Cl substituting for Co at the Σ11 (113)[1-10] symmetric tilt grain boundary in fluorite CoSi2, 1.07 solute atoms per nm² | r2SCAN | shortest Cl-Co contact 2.27 Å | shortest Cl-Si contact 2.30 Å | solute-induced expansion normal to the boundary (relative to the clean boundary) 0.11 Å